DFT results

Within DFT (PBEsol), Tl substituting for Hg in MgHgS2 (space group R3m) (under +1.5% of biaxial strain in the (0001) plane ({111} on the underlying cubic axes), 1 in 7) is found to have a ΔE$_{sub}$ of 0.53 eV.
Within DFT (PBEsol), L11 PtAg is found to have a V/N of 15.6 Å³/atom.